We ran GGA-PBEsol on substitutional vanadium on the Ti site in Ba₂TiRuO₆ (space group Fm-3m) (1 in 4) and found that its density of states within about 0.4 eV of the Fermi level is 0.311 states/eV per atom, its spin polarisation near the Fermi level is -46.83 %, its net spin moment of the cell is 6.992 μB and its largest spin moment on one atom is 1.048 μB. When substitutional Zr on the Hf site in Hf₂Pd (space group I4/mmm) (25% Zr) is calculated with GGA-PBE, the density of states within about 0.4 eV of the Fermi level is 0.682 states/eV per atom. When a neutral N-on-C antisite in Ti2ZrCN2 (space group I4mm) (30-atom cell) is calculated with r²SCAN, the density of states within about 0.4 eV of the Fermi level is 0.325 states/eV per atom. We ran PBE+D3(BJ) on a neutral vacant B site in GaBBi₂ (space group P3m1) (36-atom cell) and found that its density of states within about 0.4 eV of the Fermi level is 0.227 states/eV per atom. We ran GGA-PBE on TaPbS₂ (space group P6₃/mmc) and found that its density of states within about 0.4 eV of the Fermi level is 0.323 states/eV per atom. We ran GGA-PBEsol on Nb3AlCN3 (space group Pmm2) and found that its density of states within about 0.4 eV of the Fermi level is 0.335 states/eV per atom. We ran r²SCAN on MoAl₅ (space group C2/c) and found that its density of states within about 0.4 eV of the Fermi level is 0.234 states/eV per atom. We ran PBE+D3(BJ) on Sb substituting for Se (site 3 of 4) in WMoSe2Te2 (space group Pm) (25% Sb) and found that its density of states within about 0.4 eV of the Fermi level is 0.360 states/eV per atom. When substitutional Ga on the Si site in MnP-type platinum silicide (6.25% Ga) is calculated with GGA-PBEsol, the density of states within about 0.4 eV of the Fermi level is 0.227 states/eV per atom. We ran GGA-PBEsol on substitutional Zr on the vanadium site in Ti₂TaVSi₄ (space group Pmm2) (1 in 4) and found that its density of states within about 0.4 eV of the Fermi level is 0.587 states/eV per atom. When a neutral vacant Se site (next to 3 Mo) in TaMoSe₂Te₂ (space group P3m1) (24-atom cell) is calculated with SCAN, the density of states within about 0.4 eV of the Fermi level is 0.478 states/eV per atom. When NiIr₃ (space group Pm-3m) is calculated with rSCAN, the density of states within about 0.4 eV of the Fermi level is 0.973 states/eV per atom, the spin polarisation near the Fermi level is -10.59 % and the largest spin moment on one atom is 0.923 μB. When distrontium cuprate (space group Immm) is calculated with r²SCAN, the density of states within about 0.4 eV of the Fermi level is 0.128 states/eV per atom. We ran revPBE on Sn substituting for Ga (next to 1 As and 3 Sb) in Ga3AsSb2 (space group P3m1) (1 in 12) and found that its density of states within about 0.4 eV of the Fermi level is 0.119 states/eV per atom. We ran GGA-PBE on RbCu₄S₃ (space group P4/mmm) (remark: doubtful) and found that its density of states within about 0.4 eV of the Fermi level is 0.409 states/eV per atom. We ran r²SCAN on substitutional Ni on the Fe site in FeCu₄Al₅ (space group P4/mmm) (1 in 4) and found that its density of states within about 0.4 eV of the Fermi level is 0.265 states/eV per atom.